DFT results

compound, space group, system, method, remark, substitution energy E_sub [eV]
stannite Cu2CdGeSe4, I-42m, "Na substituting for Cd, 1 in 4", LAK, doubtful: it includes the strain energy of another functional's geometry, -0.38
GeAs2Te4, "R-3m, rhombohedral", "point defect P_Ge, 1 out of 4", r2SCAN+rVV10, doubtful, 1.09
LiCd2GaSe4, I-4, "Pb substituting for Li, 1 in 4", vdW-DF3-opt2, doubtful: it includes the strain energy of another functional's geometry, 3.00
NbSiSe, "P4/nmm, tetragonal", "point defect Ga_Si, 1 out of 8", PET-OMat-S (machine-learned potential), doubtful: it includes the strain energy of another functional's geometry, 0.51